First-principles data

According to r²SCAN, Mg$_6$SSe$_2$Te$_3$ [Pm] ((100) biaxial strain, ε = +1.2%) has an ε(0) of 7.3.
According to GGA-PBEsol, ordered WGe$_{0.5}$Si$_{1.5}$ [P4mm] has an atomic volume of 13.7 A^3/atom.
According to HSE, AuIn2 [Fm-3m] (remark: without LO-TO splitting) has a maximum zone-center phonon frequency (no LO-TO splitting) of 117 1/cm.
At the HSE level, Ba2RuAlO6 [Fm-3m] (remark: not the ground state; doubtful: the differences between the cells may be largely numerical noise or rounding; without LO-TO splitting) shows a maximum zone-center phonon frequency (no LO-TO splitting) of 751 1/cm.
According to r²SCAN, Cs$_2$TeBr$_4$I$_2$ [I4/mmm] has a calculated direct gap E$_g$,dir of 2.176 eV.
According to HSE, C15 NbCr$_2$ [Fd$\bar{3}$m] (uniaxially strained by -2.4% along [110]) (remark: without LO-TO splitting) has a maximum zone-center phonon frequency (no LO-TO splitting) of 420 1/cm.
According to GGA-PBEsol, Rb$_4$K$_2$OTe$_2$ [I4/mmm] has an E$_{form}$ of -1.01 eV/atom.
According to PBEsol+DMFT, TiPt$_2$In [P4/mmm] has a long-time d-shell moment in the paramagnet (maximum over sites) of 0.180 μ_B, a maximum instantaneous local moment of a d shell of 1.562 μ_B and a mass enhancement factor of 1.130.